Computed values

Q: What does r2SCAN+rVV10 give for Ag$_{12}$Cd$_{5}$AlSn$_{5}$MoTe$_{12}$Se$_{12}$ in C2, No. 5 (remark: the magnetic order is undecided)?
A: The maximum local magnetic moment is 0.72 Bohr magnetons, the saturation magnetisation μ_0M_s is 0.01 T and the energy advantage of parallel spin alignment over the best alternative arrangement is -1 meV per magnetic atom.

Q: What does HSE06 give for pyrochlore Y$_{2}$V$_{2}$O$_{7}$?
A: The maximum local magnetic moment is 0.83 Bohr magnetons, the saturation magnetisation μ_0M_s is 0.19 T and the energy advantage of parallel spin alignment over the best alternative arrangement is 5 meV per magnetic atom.

Task: estimate the r²SCAN result for Ag$_{3}$Ir$_{3}$O$_{11}$ in Pn-3, No. 201.
Answer: maximum local magnetic moment 0.77 Bohr magnetons, saturation magnetisation μ_0M_s 0.00 T, absolute value of the spin polarization at E$_{F}$ 0.00 % and energy advantage of parallel spin alignment over the best alternative arrangement -22 meV per magnetic atom

Task: estimate the HSE06 result for the silver manganese fluoride AgMnF6 in P-1, triclinic (remark: the magnetic order is undecided).
Answer: maximum local magnetic moment 2.46 Bohr magnetons, saturation magnetisation μ_0M_s 0.21 T and energy advantage of parallel spin alignment over the best alternative arrangement -3 meV per magnetic atom

Task: estimate the r²SCAN result for YSc$_{2}$Si$_{2}$ in I4/mmm, No. 139 (remark: the magnetic order is undecided).
Answer: maximum local magnetic moment 0.06 Bohr magnetons, saturation magnetisation μ_0M_s 0.02 T, absolute value of the spin polarization at E$_{F}$ 21 % and energy advantage of parallel spin alignment over the best alternative arrangement 1 meV per magnetic atom

Q: What does r²SCAN give for Co$_{4}$Ni$_{4}$IrCu$_{3}$ in P-3m1, No. 164 (remark: the magnetic order is undecided)?
A: The maximum local magnetic moment is 1.97 Bohr magnetons, the saturation magnetisation μ_0M_s is 0.93 T, the absolute value of the spin polarization at E$_{F}$ is 61 % and the energy advantage of parallel spin alignment over the best alternative arrangement is 2 meV per magnetic atom.

Task: estimate the r2SCAN+rVV10 result for Bi$_{23}$MoAs$_{8}$Te$_{23}$Se in P1, No. 1 (remark: the magnetic order is undecided).
Answer: maximum local magnetic moment 2.05 Bohr magnetons, saturation magnetisation μ_0M_s 0.02 T and energy advantage of parallel spin alignment over the best alternative arrangement -1 meV per magnetic atom

Task: estimate the r²SCAN result for HfMn$_{26}$Co$_{27}$ in Pm-3m, No. 221.
Answer: maximum local magnetic moment 3.10 Bohr magnetons, saturation magnetisation μ_0M_s 1.98 T, absolute value of the spin polarization at E$_{F}$ 81 % and energy advantage of parallel spin alignment over the best alternative arrangement 15 meV per magnetic atom

Task: estimate the r2SCAN+rVV10 result for Hf$_{3}$CoCu$_{3}$Si$_{2}$ in P-62m, No. 189 (remark: the magnetic order is undecided).
Answer: maximum local magnetic moment 0.84 Bohr magnetons, saturation magnetisation μ_0M_s 0.00 T, absolute value of the spin polarization at E$_{F}$ 0.00 % and energy advantage of parallel spin alignment over the best alternative arrangement -1 meV per magnetic atom

Task: estimate the r²SCAN result for Zr$_{6}$Pb$_{3}$C$_{4}$ in R3m, No. 160 (remark: the magnetic order is undecided).
Answer: maximum local magnetic moment 0.07 Bohr magnetons, saturation magnetisation μ_0M_s 0.02 T and absolute value of the spin polarization at E$_{F}$ 23 %

Q: What does r²SCAN give for TcSn16Ge8Si7 in P-4?
A: The maximum local magnetic moment is 2.20 Bohr magnetons and the saturation magnetisation μ_0M_s is 0.04 T.

Task: estimate the r²SCAN result for Ag$_{4}$CrSn$_{3}$Te$_{8}$ in R-3m, No. 166.
Answer: maximum local magnetic moment 3.52 Bohr magnetons, saturation magnetisation μ_0M_s 0.09 T, absolute value of the spin polarization at E$_{F}$ 24 % and energy advantage of parallel spin alignment over the best alternative arrangement 31 meV per magnetic atom

Q: What does r2SCAN+rVV10 give for Ta$_{16}$S$_{33}$ in R3m, No. 160 (remark: the magnetic order is undecided)?
A: The maximum local magnetic moment is 0.31 Bohr magnetons, the saturation magnetisation μ_0M_s is 0.03 T, the absolute value of the spin polarization at E$_{F}$ is 16 % and the energy advantage of parallel spin alignment over the best alternative arrangement is -10 meV per magnetic atom.

Task: estimate the r2SCANh result for EuIn15Te7Se16I in P1.
Answer: maximum local magnetic moment 6.91 Bohr magnetons and saturation magnetisation μ_0M_s 0.06 T

Task: estimate the SCAN result for Ir3O in P-3 (remark: the magnetic order is undecided).
Answer: maximum local magnetic moment 0.10 Bohr magnetons, saturation magnetisation μ_0M_s 0.09 T, absolute value of the spin polarization at E$_{F}$ 16 % and energy advantage of parallel spin alignment over the best alternative arrangement 3 meV per magnetic atom

Task: estimate the r²SCAN result for Al4Nb3O14 in P-1 (remark: the magnetic order is undecided).
Answer: maximum local magnetic moment 0.68 Bohr magnetons, saturation magnetisation μ_0M_s 0.05 T and energy advantage of parallel spin alignment over the best alternative arrangement 0.0 meV per magnetic atom

Q: What does r2SCAN+rVV10 give for Ta3NbS6 in P6322?
A: The maximum local magnetic moment is 1.10 Bohr magnetons, the saturation magnetisation μ_0M_s is 0.00 T and the energy advantage of parallel spin alignment over the best alternative arrangement is -20 meV per magnetic atom.

Q: What does r²SCAN give for MnRhB$_{2}$ in Amm2, No. 38?
A: The maximum local magnetic moment is 2.98 Bohr magnetons, the saturation magnetisation μ_0M_s is 0.95 T, the absolute value of the spin polarization at E$_{F}$ is 7 % and the energy advantage of parallel spin alignment over the best alternative arrangement is 91 meV per magnetic atom.

Q: What does r²SCAN give for Ca$_{3}$Gd$_{9}$Al$_{13}$Si$_{7}$O$_{44}$N$_{4}$ in C2, No. 5 (remark: the magnetic order is undecided)?
A: The maximum local magnetic moment is 6.89 Bohr magnetons, the saturation magnetisation μ_0M_s is 0.09 T and the energy advantage of parallel spin alignment over the best alternative arrangement is -1 meV per magnetic atom.

Task: estimate the r²SCAN result for Cr$_{2}$GeN in Cmcm, No. 63.
Answer: maximum local magnetic moment 2.28 Bohr magnetons, saturation magnetisation μ_0M_s 0.00 T, absolute value of the spin polarization at E$_{F}$ 0.00 % and energy advantage of parallel spin alignment over the best alternative arrangement -122 meV per magnetic atom

Task: estimate the r2SCAN+rVV10 result for Ta$_{3}$WS$_{8}$ in Pma2, No. 28 (remark: the magnetic order is undecided).
Answer: maximum local magnetic moment 0.30 Bohr magnetons, saturation magnetisation μ_0M_s 0.00 T, absolute value of the spin polarization at E$_{F}$ 0.00 % and energy advantage of parallel spin alignment over the best alternative arrangement 0.0 meV per magnetic atom

Task: estimate the r²SCAN result for CoPt2O in C2/m.
Answer: maximum local magnetic moment 2.06 Bohr magnetons, saturation magnetisation μ_0M_s 0.00 T, absolute value of the spin polarization at E$_{F}$ 0.00 % and energy advantage of parallel spin alignment over the best alternative arrangement -79 meV per magnetic atom

Task: estimate the r²SCAN result for Ag$_{2}$MgO$_{2}$ in P-3m1, No. 164 (remark: the magnetic order is undecided).
Answer: maximum local magnetic moment 0.34 Bohr magnetons, saturation magnetisation μ_0M_s 0.15 T, absolute value of the spin polarization at E$_{F}$ 79 % and energy advantage of parallel spin alignment over the best alternative arrangement 4 meV per magnetic atom

Task: estimate the r²SCAN result for Rh$_{3}$RuO$_{6}$ in R3, No. 146.
Answer: maximum local magnetic moment 0.60 Bohr magnetons, saturation magnetisation μ_0M_s 0.00 T and energy advantage of parallel spin alignment over the best alternative arrangement -2 meV per magnetic atom